Calculated properties

Within PW91, ordered Ge0.25Si0.75O2 (Pmmm, orthorhombic) is found to have a volume of 8.6 Å³/atom.
Within PET-OMat-S (machine-learned potential), FeCdSi2 (Pmn21, orthorhombic) (at 6 GPa) is found to have a volume of 15.8 Å³/atom.
Within PET-OMat-S (machine-learned potential), FePt2Ni5 (P4/mmm, tetragonal) (-1.5% biaxial strain in the (001) plane) is found to have a volume of 11.9 Å³/atom.
Within rev-vdW-DF2, WMoSe3Te (P3m1) (+0.8% biaxial strain in the (0001) plane) is found to have a volume of 21.9 Å³/atom.